First-principles data

formula, space group, case, method, remark, result
rhombohedral indium triphosphide (InP3), "R-3m, no. 166", "(01-12) surface plane, outermost layer In, subsurface P", r2SCAN, -, E_vac − E_F 4.0 eV
tetragonal Hf3ZrO8, "I-42m, no. 121", "point defect Co(Hf), Wyckoff 4d, x = 0, y = 0.5, z = 0.25", HSE06, further charges may be stable, "zero-phonon energy for electron capture at a centre of charge -1 4.22 eV; Franck–Condon relaxation energy on electron trapping by the -1 charge state 1.26 eV; mean phonon energy ħω for electron capture at q = -1 63 meV; S (Huang–Rhys, lower bound) for e⁻ capture at q = -1 20.1; classical electron capture barrier ΔE_b (initial charge -1) 1.74 eV; emission peak energy for radiative electron capture in charge state -1 2.96 eV"
rhombohedral ZrTi3Sb4(10-11), "R3, no. 146", "outermost layer Ti, subsurface Sb, Sb, Ti and Zr and, on the other side, outermost layer TiSb, subsurface Sb", r2SCAN, -, mean surface energy γ 0.97 J/m2; average isotropic surface stress (positive = tensile) 1.7 N/m
bixbyite diindium trioxide, -, point defect N(i), DD-RSH-CAM, further charges may be stable, zero-phonon energy for electron capture at a centre of charge +3 1.91 eV; Franck–Condon relaxation energy on electron trapping by the +3 charge state 1.46 eV; mean phonon energy ħω for electron capture at q = +3 123 meV; classical electron capture barrier ΔE_b (initial charge +3) 0.03 eV
HgCd2S3, Cc, "Li on Hg's site, in the growth that favours it most", r2SCAN+rVV10 with HSE06 band edges, -, ΔE_f(q = +1) with the Fermi energy at the VBM 1.06 eV; ΔE_f(q = 0) with the Fermi energy at the VBM 1.10 eV; ΔE_f(q = -1) with the Fermi energy at the VBM 1.16 eV
rhombohedral Co4ZnSi3(01-12), "R3, no. 146", "outermost layer Zn, subsurface CoSi", r2SCAN, -, E_vac − E_F 4.6 eV
monoclinic Y(CN2)F, "P21/m, no. 11", point defect Mg(Y), r2SCAN with HSE06 band edges, further charges may be stable, 300 K emission peak width (FWHM) for capture of a CBM electron by the 0 charge state 0.58 eV
orthorhombic C2A (Ca2Al2O5), "Ima2, no. 46", "point defect Mg(Al), 4a site (0, 0, 0.49), most favorable growth conditions for the defect", r2SCAN with HSE06 band edges, further charges may be stable, ΔE_f(q = -1) with the Fermi energy at the VBM 2.08 eV
monoclinic InSiTe3, "C2/m, no. 12", "point defect F(Te), Wyckoff position 8j (0.24, 0.17, 0.74)", r2SCAN+rVV10 with HSE06 band edges, -, ε(1+/0) − E_v 1.07 eV; donor ionization energy (1+/0) 0.03 eV
4H-SiC, P63mc, Be on Si's site next to P on Si's site, HSE06, at or just beyond a band edge in HSE06, ε(1+/0) − E_v -0.09 eV; donor ionization energy (1+/0) 3.23 eV
monoclinic BeSiAsP, "Cc, no. 9", "point defect V(As), in the growth limit that most favours this defect", r2SCAN with HSE06 band edges, -, ΔH_f (E_F = E_VBM + E_g/2) 2.75 eV
orthorhombic WSF4, "Pca21, no. 29", -, r2SCAN+rVV10, -, E_coh with spin-orbit coupling 4.79 eV per atom